First-principles data

CsRb2BiF6 in R3 by GAM -> volume 24.5 A^3/atom
La₃NiAl₅ in P-62m by DFT-PBEsol -> volume 22.0 A^3/atom